DFT results

Formula  Symmetry  Case  Functional  Result
Mg<sub>5</sub>N<sub>8</sub>Re<sub>2</sub>  #6  -  DFT-r2SCAN  bulk modulus 98 GPa
FeGaPt  #194  -  DFT-r2SCAN  density 12.44 g/cm³; energy above competing phases 87 meV/atom; cohesive energy 4.78 eV/atom; states at Fermi level 0.54 per eV per atom
ZrVNi4  F-43m  (110) surface  DFT-r2SCAN  surface energy 2.41 J/m²
K5Pd7Sc5Te19  P3m1  -  r2SCAN+rVV10  mean surface energy of the equilibrium shape 0.37 J/m²; share of the equilibrium shape on its main form of face 60 %; flatness of the equilibrium shape 2.78; elongation of the equilibrium shape 1; sphericity of the equilibrium shape 0.74; formation energy of a 5 nm particle -0.831 eV per atom
Sn4Os3O14  Pnnm  -  DFT-r2SCAN  net magnetic moment 0.00 μB per atom
CuKRbSe<sub>4</sub>V  #15  -  r2SCAN+rVV10  shear modulus 10 GPa; Young's modulus 27 GPa
Ba6ScAl4IrO15  Pc  (010) surface  DFT-r2SCAN  surface energy 1.64 J/m²
MoN<sub>3</sub>TiV  #11  (20-1) face  DFT-r2SCAN  surface energy 2.40 J/m²
Ba<sub>2</sub>H<sub>2</sub>MgSe<sub>2</sub>  #139  -  DFT-HSE06  theoretical least direct gap 3.22 eV; theoretical band gap with spin-orbit coupling 2.98 eV; density 4.62 g/cm³; energy above competing phases 58 meV/atom
AsCsPPa  #166  -  DFT-r2SCAN  net magnetic moment 0.00 μB per atom
Ni<sub>3</sub>Sb<sub>5</sub>  #36  slab: large  DFT-r2SCAN  adsorption energy of H by r2SCAN 0.04 eV; adsorption energy of CO by r2SCAN -1.03 eV; adsorption energy of H less that of CO by r2SCAN 1.07 eV
CaGaNi  #129  (001) face, spin polarisation off  DFT-r2SCAN  surface energy 0.45 J/m²
Al3O4(OH)  C2  -  DFT-r2SCAN  bulk modulus 211 GPa
S<sub>24</sub>Sc<sub>4</sub>Zr<sub>9</sub>  #12  (001) face  DFT-r2SCAN  ionization potential 6.17 eV
LiNbO3-type zinc tin trioxide  #161  -  DFT-r2SCAN  density 6.86 g/cm³; energy above competing phases 32 meV/atom; cohesive energy 4.39 eV/atom
IPbSbSeTe  #62  -  r2SCAN+rVV10  density 6.50 g/cm³; energy above competing phases 32 meV/atom; cohesive energy 2.93 eV/atom
BaP<sub>2</sub>Ru<sub>2</sub>  #139  -  DFT-r2SCAN  volume 19.9 Å³ per atom
Mg<sub>8</sub>Rh<sub>5</sub>  #227  (211) face  DFT-r2SCAN  surface energy 1.35 J/m²
C<sub>5</sub>Ti<sub>6</sub>  #151  -  DFT-r2SCAN  formation energy -0.98 eV per atom
TeSe  P1  (010) surface  r2SCAN+rVV10  surface energy 0.22 J/m²
Al2WO6  Pnma  (100) surface  DFT-r2SCAN  ionization potential 8.41 eV
BrMo<sub>3</sub>S<sub>3</sub>  #148  (2-1-13) face  DFT-r2SCAN  surface energy 0.44 J/m²
AlBeGa<sub>4</sub>Ir<sub>6</sub>  #4  (101) face  DFT-r2SCAN  surface energy 1.93 J/m²
B<sub>2</sub>IrY  #38  (100) face  DFT-r2SCAN  surface energy 1.66 J/m²